Computed values

Ag3TaSe4 [P-43m] | DFT-PBEsol | min. optical phonon freq. at Γ (imag. as negative) 41.72 cm-1 | ε∞ (isotropic average) 5.759 | isotropic average of the lattice thermal conductivity tensor at room temperature 3.005 W/m-K | mean κ_lat of the monoisotopic crystal at room temperature 3.027 W/m-K | isotropically averaged refractive index n(λ → ∞) 2.400 | birefringence Δn (ne − no) 0.000
AuGe [P63/mmc] | DFT (r2SCAN) | min. optical phonon freq. at Γ (imag. as negative) 37.10 cm-1
SnB2TiS6 [R-3] | DFT-PBEsol | min. optical phonon freq. at Γ (imag. as negative) 42.12 cm-1
InAsS [P21/m], uniaxial strain ε = +1.6% along [100] | DFT (LDA) | min. optical phonon freq. at Γ (imag. as negative) 31.31 cm-1
LiNbPtCd [F-43m] | LC-ωPBE | min. optical phonon freq. at Γ (imag. as negative) 188.1 cm-1
B4NAs3 [Pmm2] | DFT-PBEsol | min. optical phonon freq. at Γ (imag. as negative) -203.4 cm-1
HfRh3B [Pm-3m] | MACE-MPA-0 (machine-learned potential) | min. optical phonon freq. at Γ (imag. as negative) 101.7 cm-1
Hf2ZnN [R-3m] | DFT-PBEsol | min. optical phonon freq. at Γ (imag. as negative) 115.2 cm-1
InGa3AlSb5 [R3m], -2% biaxial strain parallel to (0001) | DFT (r2SCAN) | min. optical phonon freq. at Γ (imag. as negative) 30.05 cm-1
Cu2InGaTe4 [I-4], +1.5% biaxial strain parallel to (110) | DFT-PBEsol | min. optical phonon freq. at Γ (imag. as negative) 53.00 cm-1
MgHg3S4 [P3m1] | DFT-PBEsol | min. optical phonon freq. at Γ (imag. as negative) 22.31 cm-1
ZnInGaGeN4 [Pm] | DFT-PBEsol | min. optical phonon freq. at Γ (imag. as negative) 102.2 cm-1
Mg2Cd3ZnS6 [P-4m2] | PET-MAD-S 1.6 (machine-learned potential) | min. optical phonon freq. at Γ (imag. as negative) 41.89 cm-1 | isotropic average of the lattice thermal conductivity tensor at room temperature 9.607 W/m-K | 300 K lattice thermal conductivity (LTC) transverse to the c axis 10.40 W/m-K | κph ∥ c at room temperature 8.013 W/m-K | mean κ_lat of the monoisotopic crystal at room temperature 9.954 W/m-K
Al4PAsSb2 [R3m], under +2.4% shear between [1-100] and [11-20] | PET-MAD-S 1.6 (machine-learned potential) | min. optical phonon freq. at Γ (imag. as negative) 45.98 cm-1
Cd5S3Se2 [I-4m2] | Stillinger-Weber (force field) | min. optical phonon freq. at Γ (imag. as negative) 62.07 cm-1
CaAgMgSi2 [I-4m2] | MACE-MPA-0 (machine-learned potential) | min. optical phonon freq. at Γ (imag. as negative) 91.70 cm-1
BaMgAsH [P4/nmm] | hybrid DFT (HSE06) | min. optical phonon freq. at Γ (imag. as negative) 67.95 cm-1
ordered RhCd0.5Hg1.5 [Cmmm], uniaxial strain ε = +1.5% along [010] | DFT (r2SCAN) | min. optical phonon freq. at Γ (imag. as negative) 53.83 cm-1
RuP4 [C2221] | DFT (r2SCAN) | min. optical phonon freq. at Γ (imag. as negative) 147.0 cm-1
Ag2Al2SSe3 [C2], ε = +3.6% along [100], all other strain components zero | DFT (r2SCAN) | min. optical phonon freq. at Γ (imag. as negative) 32.22 cm-1 | ε∞ (isotropic average) 5.866 | isotropically averaged refractive index n(λ → ∞) 2.422
RuAuZn2 [Fm-3m] | PET-MAD-S 1.6 (machine-learned potential) | min. optical phonon freq. at Γ (imag. as negative) 147.1 cm-1
L12 PtCo3 | DFT (r2SCAN) | min. optical phonon freq. at Γ (imag. as negative) 124.4 cm-1
MnNi3S4 [P-43m], -1.5% biaxial strain parallel to (110) | DFT-PBEsol | min. optical phonon freq. at Γ (imag. as negative) 118.2 cm-1
CdZn4S4Te [R3m], in the MgZn4S4Te lattice | DFT-PBEsol | min. optical phonon freq. at Γ (imag. as negative) 31.95 cm-1